The Re–vacancy complex (Re_W–v_Se) in 2H-WSe2 [P63/mmc] (2H phase, at the experimental lattice parameters, q = -1) was studied in r2SCAN meta-GGA (remark: such values missed their lab check, which had only other elements), where its initial-state Se 3d core-level binding-energy shift relative to the perfect crystal, averaged over 2 atoms 2.5 Å from the defect center equals -0.26 eV, its initial-state W 4f core-level binding-energy shift relative to the perfect crystal, averaged over 2 atoms 2.5 Å from the defect center equals -0.63 eV, its defect-induced change in the 3d binding energy of one selenium atom 2.7 Å from the center of the defect (initial-state model, relative to the perfect crystal) equals -0.45 eV, its initial-state Se 3d core-level binding-energy shift relative to the perfect crystal, averaged over 2 atoms 3.4 Å from the defect center equals -0.47 eV, its initial-state W 4f core-level binding-energy shift relative to the perfect crystal, averaged over 2 atoms 3.5 Å from the defect center equals -0.29 eV and its initial-state Se 3d core-level binding-energy shift relative to the perfect crystal, averaged over 2 atoms 3.5 Å from the defect center equals -0.26 eV.